Simulation summary

r2SCAN run on Zr9Mo4O3 (P63/mmc), (0001) surface, ending in 3 Zr over MoO3 finished: work function = 3.50 eV
r2SCAN run on U₂Fe₃IrP₄ (P4̄m2, No. 115) finished: magnetization M = 0.00 μ_B/atom
r²SCAN+U+rVV10 run on NH₄V(NH₃)O(PO₄) (P2₁, No. 4), (1 0 0) surface, terminated by H over H and H finished: scalar surface stress ½ Tr f (positive if tensile) = 0.5 N/m
r²SCAN+rVV10 run on Sr₂CoRuSi₂ (P4̄m2, No. 115) finished: atomic volume = 23.6 A^3/atom
r²SCAN+rVV10 with HSE06 band edges run on Ba₅P₂O₂ (Ima2, No. 46), phosphorus vacancy (remark: further charges may be stable) finished: (2+/+) charge transition level above the VBM = 0.95 eV, (2+/+) charge transition level below the CBM = 0.91 eV, (+/0) charge transition level above the VBM = 1.52 eV, (+/0) charge transition level below the CBM = 0.34 eV
r²SCAN with HSE06 band edges run on Bi6MgO8(SO4)2 (C2), interstitial Mg, in the growth that favours it most (remark: further charges may be stable) finished: formation energy in the +2 charge state with the Fermi level at the valence band maximum = -2.29 eV, formation energy in the 0 charge state with the Fermi level at the valence band maximum = 3.62 eV
HSE06 run on C₂₄H₁₈CuN₂O₈ (P1̄, No. 2), (1 0 1) surface, terminated by OH (out of OH₂) over C₂OH (out of C₃OH), C₅O₂H₃ (out of C₅O₂NH₄) and Cu, from the bulk band edges finished: electron affinity χ = 4.07 eV
r²SCAN+U run on Ba₃MnSn₂O₉ (P3̄m1, No. 164), (0001) surface, terminated by a half layer of Mn over BaO₃ finished: on-site magnetic moment μ of the outermost Mn atoms = 2.38 Bohr magnetons
r²SCAN+rVV10 with HSE06 band edges run on Sb₂TeSe₂ (R3m, No. 160), selenium vacancy, on the 3a site, fractional coordinates 0, 0, 0.83 (remark: further charges may be stable) finished: (2+/0) charge transition level above the VBM = 0.48 eV, (2+/0) charge transition level below the CBM = 0.16 eV
r2SCAN run on GaAlO₃ (R3̄c, No. 167), statistically disordered mixed crystal finished: formation energy from the elements = -2.68 eV atom⁻¹
r²SCAN with HSE06 band edges run on barium hexafluoroplumbate(IV) (R3̄, No. 148), sulfur at the fluorine position (remark: further charges may be stable) finished: ZPL energy for hole capture by the -1 charge state = 4.11 eV, E_rel (h⁺ capture at q = -1) = 1.61 eV, mean phonon energy of the q → q + 1 hole-capture transition with q = -1 = 29 meV, lower bound on the Huang–Rhys factor S for hole capture in charge state -1 = 56.1, ΔE_b (classical, nonradiative hole capture, q = -1) = 0.98 eV, emission peak energy for radiative hole capture in charge state -1 = 2.50 eV
r2SCAN run on RbSbBrF₃ (P1̄, No. 2), small hole polaron finished: E_ST = 0.82 eV, trap level above the valence band edge = 2.08 eV, lattice distortion energy = 1.26 eV, hopping barrier = 0.34 eV
r²SCAN+rVV10 run on C₆H₆CuN₅ (Pmmn, No. 59), (0 1 0) surface, terminated by 2 H (out of NH₂) over C, H, C, N (out of NH₂), CuC₂N₃, NH₂, C, C, H, H, C, C and NH₂, from the bulk band edges finished: electron affinity χ = -0.08 eV
r²SCAN+rVV10 run on Mn₂PdTe₆ (P3̄1m, No. 162) finished: calculated single-layer band gap = 0.00 eV
r2SCAN run on NbMn₂ (P6₃/mmc, No. 194), (0001) surface, terminated by Nb over Mn finished: work function = 4.26 eV
r2SCAN run on monoclinic zirconium(IV) oxide (P2₁/c, No. 14), defect pair of lanthanum at the zirconium position and lanthanum at the zirconium position finished: minimum computed energy of the pair at 4.56 Å relative to the pair at its shortest separation (total charge -2) = 0.04 eV
HSE06 run on Y₀.₈₇₅La₀.₁₂₅ScO₃ (Pnma, No. 62), statistically disordered mixed crystal finished: calculated band gap with SOC = 6.14 eV, calculated band gap bowing parameter = 1.17 eV
r²SCAN with HSE06 band edges run on MgCd2S3 (Imm2), V on Mg's site, in the growth that favours it most finished: formation energy (E_F = E_g/2) = 0.47 eV
r2SCAN run on SrAg5 (P6/mmm), (0001) surface, ending in SrAg2 over 3 Ag and, on the other side, ending in 3 Ag over SrAg2 finished: mean surface energy γ = 0.85 J m-2, half the trace of the mean surface stress tensor (tensile positive) = 0.7 N/m
r²SCAN with HSE06 band edges run on BaMoO₃(SeO₃) (P2₁/c, No. 14), native oxygen interstitial, in the growth limit that most favours this defect finished: formation energy (E_F = E_g/2) = 2.47 eV
HSE06 run on sinoite (disilicon dinitride oxide), native nitrogen interstitial finished: (+/0) charge transition level above the VBM = 0.99 eV, (+/0) charge transition level below the CBM = 5.60 eV, (0/-) charge transition level above the VBM = 3.29 eV, (0/-) charge transition level below the CBM = 3.30 eV, (-/3-) charge transition level above the VBM = 4.47 eV, (-/3-) charge transition level below the CBM = 2.12 eV
r2SCAN run on Sr₃AlHO₄ (I4/mcm, No. 140), (1 0 1) surface, terminated by a half layer of HO₂ over Sr, O, SrAl, O, Sr, HO₂ and Sr, from the bulk band edges finished: ionization potential = 5.33 eV
HSE06 run on indium monophosphide, indium vacancy (remark: v_In(0) can rearrange into a lower defect; the host may rearrange around v_In(0); v_In can rearrange into a lower defect; shallow levels aren't counted) finished: highest stable charge state = 0 e
r²SCAN+rVV10 run on BaCaNi (C2/m, No. 12) finished: Ni magnetic moment = 0.10 Bohr magnetons
HSE06 run on chalcopyrite InGaP2 (I-42d), (110) surface, ending in P over InGa, from the bulk band edges finished: electron affinity χ = 3.69 eV
r2SCAN run on Sc₅Ir₄Si₁₀ (P4/mbm, No. 127), (1 0 0) surface, terminated by a half layer of ScSi₂ over Ir finished: scalar surface stress ½ Tr f (positive if tensile) = 1.5 N/m
r²SCAN+U run on Co₄B₆O₁₃ (I4̄3m, No. 217) finished: formation energy from the elements = -2.24 eV atom⁻¹
HSE06 run on Mg3CdBr8 (R-3m) finished: calculated single-layer band gap = 4.87 eV
r2SCAN run on CaZnOS (P63mc), (10-10) surface, ending in half a plane of Zn2O2 over CaS finished: surface energy γ = 0.67 J m-2
r²SCAN+rVV10 with HSE06 band edges run on AgCuZnSiTe₄ (I4̄, No. 82), copper antisite on the zinc site, in the growth limit that most favours this defect finished: formation energy in the 0 charge state with the Fermi level at the valence band maximum = 0.31 eV, formation energy in the -1 charge state with the Fermi level at the valence band maximum = 0.35 eV
r²SCAN+rVV10 run on C₈H₇CoN₃O₂S₂ (P1̄, No. 2), (0 1 0) surface, terminated by H (out of HN) over H, S, a half layer of C, H (out of CH₂), CHO (out of C₃HO), 2 C (out of C₃HO), N, CH (out of CH₂), a half layer of C, H, N (out of HN) and CS finished: calculated surface gap = 1.30 eV
r2SCAN run on TiFeP (Pnma), (100) surface, ending in half a plane of Ti over Ti finished: work function = 3.36 eV